First-principles data

NF3 on chlorinated rutile TiO2(110) (2.6 terminal Cl and 2.6 bridging Cl per nm²), coverage 0.87 per nm², intact by r2SCAN+rVV10 → substrate deformation energy E_def,sub 0.03 eV, E_def(adsorbate) 0.08 eV, E_int between the deformed adsorbate and surface -0.61 eV, nonlocal correlation contribution to the adsorption energy (dispersion) -0.26 eV, ΔZPE of adsorption 0.03 eV, highest harmonic vibrational frequency of the adsorbate 1075 cm^-1
W(CO)6 adsorbed on amorphous Al2O3 (F: 7.2 nm⁻²), coverage 0.90 per nm², intact by r2SCAN+rVV10 (remark: one small patch, and a learned potential made the glass; the surface is metastable, as it has a lower form) → substrate deformation energy E_def,sub 0.23 eV, E_def(adsorbate) 0.11 eV, E_int between the deformed adsorbate and surface -1.30 eV, nonlocal correlation contribution to the adsorption energy (dispersion) -0.40 eV
SiH3 adsorbed on bare monoclinic ZrO2(-111), coverage 0.75 per nm², intact by r2SCAN+rVV10 → substrate deformation energy E_def,sub 1.26 eV, E_def(adsorbate) 0.02 eV, E_int between the deformed adsorbate and surface -3.03 eV, nonlocal correlation contribution to the adsorption energy (dispersion) -0.20 eV, ΔZPE of adsorption 0.15 eV, highest harmonic vibrational frequency of the adsorbate 2214 cm^-1